{"compound": "amorphous In-Ga-O with In:Ga = 2:1", "system": "O atom (of those within 4 Å) whose 1s level changes most at an O vacancy (charge +2)", "method": "r²SCAN with a full core hole", "remark": "such values missed their lab check; a learned potential made the glass; some sites aren't minima in HSE06; some sites include a lasting rearrangement of the glass", "scatter (1σ) of the centroid of the O K-edge absorption (over 35 sites) [eV]": 0.27, "centroid of the O K-edge absorption (over 528 to 548 eV, with 1 eV broadening, calibrated to ZnO's measured peak, mean over the 11 sites where it's bonded to 2 In and 1 Ga) [eV]": 538.48, "centroid of the O K-edge absorption (over 528 to 548 eV, with 1 eV broadening, calibrated to ZnO's measured peak, mean over the 7 sites where it's bonded to 2 In and 2 Ga) [eV]": 538.69, "centroid of the O K-edge absorption (over 528 to 548 eV, with 1 eV broadening, calibrated to ZnO's measured peak, mean over the 5 sites where it's bonded to 3 In) [eV]": 538.30, "centroid of the O K-edge absorption (over 528 to 548 eV, with 1 eV broadening, calibrated to ZnO's measured peak, mean over the 6 sites where it's bonded to 3 In and 1 Ga) [eV]": 538.31, "centroid of the O K-edge absorption (over 528 to 548 eV, with 1 eV broadening, calibrated to ZnO's measured peak, mean over the 4 sites where it's bonded to 1 In and 2 Ga) [eV]": 538.82}